Computed values

Ba2Ca(HPO4)2(H2PO4)2(0 1 1) slab (space group P21/c), BaHO2 termination above HO / r2SCAN meta-GGA / surface energy 0.42 J/m^2
YPSe3S (space group P-1), (011) surface, ending in Se over S / r2SCAN+rVV10 / surface energy 0.30 J/m^2
AgTi3S6(10-10) slab (space group P-31c), AgTi2S4 termination above Ti2S4 / r2SCAN meta-GGA / surface energy 0.60 J/m^2
TiCuGe(2 1 0) slab (space group Pnma), Ge termination above Ti / r2SCAN meta-GGA / surface energy 1.47 J/m^2
Na3AlS3(0 0 1) slab (space group P21/c), S termination above Na / r2SCAN meta-GGA / surface energy 0.35 J/m^2
CaCrF5(1 1 -2) slab (space group C2/c), F termination above F, F and Ca2Cr2F4 / r2SCAN+U / surface energy 0.57 J/m^2
Ag2CdSnSe4(1 0 2) slab (space group I-42m), Ag2CdSnSe4 termination above Ag2CdSnSe4 / r2SCAN+rVV10 / surface energy 0.48 J/m^2
Pd3Be(0 2 1) slab (space group Cmcm), Pd termination above Pd and Be / r2SCAN meta-GGA / surface energy 1.79 J/m^2
NpP (space group Fm-3m), (110) surface, ending in NpP over NpP / r2SCAN meta-GGA / surface energy 1.52 J/m^2
Ba3Sn2(1 0 5) slab (space group P43212), BaSn termination above Ba2Sn / r2SCAN meta-GGA / surface energy 0.60 J/m^2
Cs3(HSeO4)(SeO4) (space group P21/m), (0 0 1)-oriented surface, O termination above Cs / r2SCAN meta-GGA / surface energy 0.18 J/m^2
LaCu2In (space group Fm-3m), (110) surface, ending in LaCu2In over LaCu2In / r2SCAN meta-GGA / surface energy 1.04 J/m^2